First-principles data

| crystal | system | theory | remark | isotropic ⁸⁹Y hyperfine coupling a [MHz] | axial ⁸⁹Y hyperfine coupling b (A∥ = a + 2b) [MHz] |
|---|---|---|---|---|---|
| bixbyite yttrium oxide | Y monovacancy (V_Y), charge -2, spin 1/2, on the Y site with 6 O at a mean 2.28 Å, about C1 symmetry, nucleus: Y with 6 O at 2.24 to 2.30 Å, 4.37 Å from the atom with the most spin | DD-PBE0 on HSE06 geometries | this charge is never the stable one; the isotropic part lacks core polarization | -1.13 | -0.24 |